Computed values

Within r²SCAN on r²SCAN+rVV10 geometries, an N atom (bonded to 2 C and Ta, and to Ta of the surface; N-C 1.47 Å, N-Ta 2.49 Å, N-surface Ta 2.23 Å) of intact adsorbed Ta(NMe2)5 on bare cubic TaN(100), distorted (coverage 0.65 per nm²) (remark: the thin slab distorts; the surface is metastable, as it has a lower form; partly dissociated, with a bond stretched by over 18%) is found to have a Bader charge of N (ground state) of -1.25 e, a Bader charge of N (with the core hole, counting its charge) of -1.18 e and an adsorbate's gain of Bader electrons with the core hole (which overstates the charge transfer) of 0.57.